Calculated properties

[CCSD(T)//ωB97X-D3(BJ)] formation of SiH2N(CH3)2 and H2 from SiH3N(CH3)2 and a free H atom via gas-phase abstraction: reaction enthalpy at 298 K = -61.5 kJ/mol
[ωB97M(2)//PBE0-D3(BJ)] gas-phase reaction AlF3 + H2S → AlF2(SH) + HF (remark: not checked against measurements): reaction enthalpy at 298 K = 63.2 kJ/mol
[ωB97M(2)//PBE0-D3(BJ)] gas-phase reaction Ir(hfac)(chd) + NH3 → Ir(NH2)(chd) + Hhfac, chd: 1,3-cyclohexadiene, hfac: hexafluoroacetylacetonato (remark: not checked against measurements): reaction enthalpy at 298 K = 131.2 kJ/mol
[r2SCAN+rVV10//PBE0-D3(BJ)] the gas-phase reaction Al(CH2CHCH2)(N(CH3)2)2 → Al(N(CH3)2)2 + CH2CHCH2 (remark: not checked against measurements): reaction enthalpy at 298 K = 250.2 kJ/mol
[PBE0-D3(BJ)//ωB97X-D3(BJ)] the gas-phase protolysis ScCp3 + HCOOH → Sc(HCOO)Cp2 + CpH (remark: the same calculation in ωB97M-V missed its lab check on transition metals' reaction enthalpies): reaction enthalpy at 298 K = -120.8 kJ/mol
[PBE0-D3(BJ)] gas-phase reaction BH2Br → BH + HBr (remark: not checked against measurements): reaction enthalpy at 298 K = 451.6 kJ/mol, reaction entropy at 298 K and 1 bar = 124 J/(mol K)
[ωB97M-V//PBE0-D3(BJ)] gas-phase reaction Be(NEt2)2 → BeH(NEt2) + EtN=CHMe (remark: not checked against measurements): reaction enthalpy at 298 K = 169.0 kJ/mol, Gibbs energy of reaction at 298 K and 1 bar = 117 kJ/mol, Gibbs energy of reaction at 500 K and 1 bar = 77 kJ/mol, Gibbs energy of reaction at 700 K and 1 bar = 37 kJ/mol
[r2SCAN+rVV10//PBE0-D3(BJ)] gas-phase reaction Al(CH3CH(CH2)CH3)2F → Al(CH3CH(CH2)CH3)F + CH3CH(CH2)CH3 (remark: not checked against measurements): reaction enthalpy at 298 K = 300.2 kJ/mol
[optB88-vdW//PBE0-D3(BJ)] the gas-phase reaction cyclo[CH(SiH3)CHCHCHCH] → cyclo[C(SiH2)CHCHCHCH] + H2 (remark: not checked against measurements): reaction enthalpy at 298 K = 159.4 kJ/mol
[PBE0-D3(BJ)] gas-phase reaction Si(CH3)3(OC(CH3)(CHC(CH3)(O))) → Si(CH3)3(OH) + CH3C(O)CHCCH2 (remark: not checked against measurements): reaction enthalpy at 298 K = 137.8 kJ/mol, reaction entropy at 298 K and 1 bar = 188 J/(mol K)
[r2SCAN-D4//PBE0-D3(BJ)] gas-phase reaction Ti(N(CH3)2)3Cp → Ti(N(CH3)2)3 + Cp (remark: not checked against measurements): reaction enthalpy at 298 K = 332.7 kJ/mol
[ωB97M(2)//PBE0-D3(BJ)] the gas-phase reaction Mo(NEtMe)6 + NH3 → Mo(NH2)(NEtMe)5 + HNEtMe (remark: not checked against measurements): reaction enthalpy at 298 K = 10.4 kJ/mol
[r2SCAN-D4//PBE0-D3(BJ)] gas-phase reaction AlBr → Al + Br (remark: not checked against measurements): reaction enthalpy at 298 K = 435.9 kJ/mol
[r2SCAN-D4//PBE0-D3(BJ)] gas-phase reaction ZnH(NMe2) → ZnH2 + MeN=CH2 (remark: not checked against measurements): reaction enthalpy at 298 K = 112.3 kJ/mol
[r2SCAN+rVV10//PBE0-D3(BJ)] gas-phase reaction Rh(cod)Cp → Rh(cod) + Cp, cod: 1,5-cyclooctadiene (remark: not checked against measurements): reaction enthalpy at 298 K = 389.1 kJ/mol
[PBE0-D3(BJ)//ωB97X-D3(BJ)] gas-phase ligand exchange Rh(cod)Cp + AlCl3 → Rh(cod)Cl + AlCpCl2, cod: 1,5-cyclooctadiene (remark: not checked against measurements): reaction enthalpy at 298 K = 119.3 kJ/mol
[PW6B95-D3(BJ)//ωB97X-D3(BJ)] the gas-phase ligand exchange PtCl2(CO)2 + SiH3N(CH3)2 → Pt(N(CH3)2)Cl(CO)2 + SiH3Cl (remark: not checked against measurements): reaction enthalpy at 298 K = 42.1 kJ/mol
[PBE0-D3(BJ)] gas-phase reaction Ni(MeCp)2 + NH3 → Ni(MeCp)(NH2) + MeCpH (remark: not checked against measurements): reaction enthalpy at 298 K = 118.6 kJ/mol, reaction entropy at 298 K and 1 bar = 48 J/(mol K)
[PBE0-D3(BJ)] the gas-phase reaction Al(acac)I2 → Al(acac)I + I, acac: acetylacetonate (remark: not checked against measurements): reaction enthalpy at 298 K = 355.8 kJ/mol, reaction entropy at 298 K and 1 bar = 143 J/(mol K)
[PBE0-D3(BJ)] gas-phase reaction GeMe3Et → GeHMe3 + C2H4 (remark: not checked against measurements): reaction enthalpy at 298 K = 128.8 kJ/mol, reaction entropy at 298 K and 1 bar = 143 J/(mol K)
[rev-vdW-DF2//PBE0-D3(BJ)] gas-phase reaction Zr(CH3O)(MeCp)2(CH3) → Zr(cyclo[C(CH2)CHCHCHCH])(MeCp)(CH3) + CH3OH (remark: not checked against measurements): reaction enthalpy at 298 K = 217.8 kJ/mol
[ωB97M(2)//PBE0-D3(BJ)] gas-phase reaction WOF → WO + F (remark: spin-orbit coupling is treated only roughly; a ground state's spin is unsure): reaction enthalpy at 298 K = 566.6 kJ/mol
[ωB97M-V//ωB97X-D3(BJ)] gas-phase silylation reaction SiH2Cl2 + Si2Cl6 → SiH2ClSiCl3 + SiCl4 (remark: not checked against measurements): reaction enthalpy at 298 K = 6.1 kJ/mol, Gibbs energy of reaction at 100 °C and 1 bar = 4.0 kJ/mol, Gibbs energy of reaction at 200 °C and 1 bar = 3.0 kJ/mol, Gibbs energy of reaction at 300 °C and 1 bar = 1.9 kJ/mol, Gibbs energy of reaction at 400 °C and 1 bar = 0.7 kJ/mol
[PW6B95-D3(BJ)//ωB97X-D3(BJ)] gas-phase abstraction Ru(EtCp)(dmpd) + H → Ru(cyclo[C(CH2CH2)CHCHCHCH])(dmpd) + H2, dmpd: 2,4-dimethylpentadienyl (remark: the same calculation in ωB97M-V missed its lab check on transition metals' reaction enthalpies): reaction enthalpy at 298 K = 34.9 kJ/mol